First-principles data

rev-vdW-DF2 gives SnPbSTe [Pmn21] a longest distance from Pb to its first shell of neighbours of 2.880 Å.
r2SCAN gives Pb3ZrTi2O9 [Cmmm, No. 65] (at 2.5 GPa) a longest distance from Pb to its first shell of neighbours of 3.018 Å and a change in volume of -1.420 %.
PBEsol predicts that Sn2PbSi [Pmm2] (+0.75% uniaxial strain along [010]) has a longest distance from Pb to its first shell of neighbours of 2.865 Å and a mean transverse strain of -0.220 %.
PBEsol gives BaPbTi2O6 [Pmm2, No. 25] (+1% uniaxial strain along [001]) a longest distance from Pb to its first shell of neighbours of 2.800 Å and a mean transverse strain of -0.209 %.
PBEsol predicts that PZT 50/50 [Amm2, No. 38] has a longest distance from Pb to its first shell of neighbours of 2.978 Å.
PBE gives LiLaPbP2 [Pmmm, No. 47] a longest distance from Pb to its first shell of neighbours of 2.971 Å.
r2SCAN gives Pb3Cd3S2Se4 [P4mm, No. 99] (+1.6% biaxial strain in the (110) plane) (remark: doubtful: the result may have an error that comes from the set-up or the analysis) a longest distance from Pb to its first shell of neighbours of 3.419 Å.